First-principles data

Calculations on PtC (platinum monocarbide) (P2_1/m) with r2SCAN+rVV10 yield a magnetic moment per atom of 0.00 μB/atom.
Calculations on YIn3O3 (P2_1/m) with r²SCAN yield a magnetic moment per atom of 0.00 μB/atom.